1. LaPdGe3 [I4mm]: r²SCAN ρ(300 K) 18 μΩ·cm
2. Ti2TaB4 [Imm2]: r²SCAN ρ(300 K) 11 μΩ·cm